{"compound": "an O vacancy with added F near the interface of amorphous SiO2 on β-Ga2O3(-201)", "system": "1.0 Å into the β-Ga2O3 from interface 1", "method": "HSE06 hybrid DFT", "remark": "one site in one model; this method missed its lab check", "ε(+1/0) above the β-Ga2O3 valence band maximum [eV]": 4.13}